[r²SCAN] Ti2SiC MAX phase(10-11) surface: E_surf = 2.28 J/m^2
[r2SCAN+rVV10] Pb3Bi2Te6(115) surface [Fddd]: E_surf = 0.37 J/m^2
[r²SCAN] Cs2LiBiO3 [Pnma], (001) surface: E_surf = 0.15 J/m^2
[r²SCAN] MoTc4Si3(101) surface [I4/mcm]: E_surf = 2.17 J/m^2
[r²SCAN] TiTa4MoAs6(10-10) surface [P-6m2]: E_surf = 2.03 J/m^2
[r²SCAN] PaCoPb(310) surface [F-43m], no spin (remark: perhaps lowered by a distortion): E_surf = 1.27 J/m^2
[r2SCAN+rVV10] Cs4Te3S3(001) surface [P21]: E_surf = 0.27 J/m^2
[r²SCAN] Sc7B8O3(0001) surface [R-3m]: E_surf = 1.97 J/m^2
[r2SCAN+rVV10] NbW5B3(310) surface [Ima2]: E_surf = 3.81 J/m^2
[r²SCAN] La2BeO4(001) surface [P21/c]: E_surf = 1.02 J/m^2
[r²SCAN] La5AuTe4 [I4/m], (100) surface: E_surf = 0.67 J/m^2
[r²SCAN] TaNb2O3(100) surface [P4/mmm]: E_surf = 1.73 J/m^2